Calculated properties

Q: What does r2SCAN give for cubic AcB3H12 (Fm-3c)?
A: The shortest B–H bond length is 1.22 Å and the shortest Ac–H bond length is 2.56 Å.

Task: estimate the HSE06 result for tetragonal CaF (P4/nmm).
Answer: calculated band gap E_g 0.00 eV

Task: estimate the r2SCAN result for orthorhombic Pt3Y3Si2 (Pnma).
Answer: per-atom electron population of the occupied Y(4d) states 2.0, barycentre of the filled part of the Y 4d band referenced to the Fermi energy -2.75 eV, per-atom electron population of the occupied Pt(5d) states 8.9, barycentre of the filled part of the Pt 5d band referenced to the Fermi energy -4.12 eV, per-atom electron population of the occupied Si(3p) states 3.0 and barycentre of the filled part of the Si 3p band referenced to the Fermi energy -3.92 eV

Task: estimate the r2SCAN result for tetragonal AlGa2Ni3 (P4/mmm).
Answer: ε_2^inter(0.5 eV) 8.5, ε_2^inter(0.75 eV) 2.7, ε_2^inter(1 eV) 2.0, ε_2^inter(1.25 eV) 3.8, ε_2^inter(1.5 eV) 4.6 and ε_2^inter(2 eV) 7.7

Task: estimate the r2SCAN result for TiFeRuSn (F-43m).
Answer: K/μ 1.64, longitudinal elastic wave velocity (v_l) 5.91 km s⁻¹, transverse wave speed c_T 3.43 km s⁻¹, v_m 3.81 km s⁻¹, θ_Debye 464 K and lower limit of lattice thermal conductivity 1.2 W m⁻¹ K⁻¹

Q: What does r2SCAN give for rhombohedral Ce3TlNa4S8 (R-3m)?
A: The cell volume per atom is 24.3 Å³ per atom.

Q: What does r2SCAN give for rhombohedral Be2BO3I (R-3c)?
A: The stiffness matrix element C11 is 247 GPa, the stiffness matrix element C12 is 64.2 GPa, the stiffness matrix element C13 is 23.0 GPa, the stiffness matrix element C33 is 117 GPa, the stiffness matrix element C44 is 9.2 GPa and the stiffness matrix element C14 is 2.3 GPa.

Task: estimate the r2SCAN+U+rVV10 result for Tl2Ni(H2P2O7)2·2H2O (P-1).
Answer: VBM offset between the two spin channels 0.05 eV and E_CBM(opposite spin) − E_CBM 0.35 eV